WAlSi2ON4F in R3m, no. 160
functional: r2SCAN
magnetic moment per atom: 0.0 μ_B/atom

Bi4AuCu2ThLaBa in Cc, no. 9
functional: r2SCAN+rVV10
magnetic moment per atom: 0.0 μ_B/atom

Ti2AlCs2BO8 in Pna21, no. 33
functional: r2SCAN
magnetic moment per atom: 0.0 μ_B/atom

cesium ferrate in Pnma, no. 62
functional: r2SCANh
remark: the magnetic order is undecided
magnetic moment per atom: 0.0 μ_B/atom

silica in Ia-3d, no. 230
functional: r2SCAN
magnetic moment per atom: 0.0 μ_B/atom

InN in Pa-3
functional: r2SCAN
magnetic moment per atom: 0.0 μ_B/atom

cadmium fluoride in P42/mnm, no. 136
functional: r2SCAN
magnetic moment per atom: 0.0 μ_B/atom

Al2Mn3Si4 in C2, no. 5
functional: r2SCAN
remark: the magnetic order is undecided
magnetic moment per atom: 0.1 μ_B/atom

SnPd3O8 in Pm, no. 6
functional: r2SCAN
magnetic moment per atom: 0.0 μ_B/atom

NaLi2PO4 in Pmn21
functional: r2SCAN
magnetic moment per atom: 0.0 μ_B/atom

Pa2ThTe2 in I4/mmm, no. 139
functional: r2SCAN+rVV10
remark: the magnetic order is undecided
magnetic moment per atom: 0.0 μ_B/atom

AuSbTe in C2/c, no. 15
functional: r2SCAN+rVV10
magnetic moment per atom: 0.0 μ_B/atom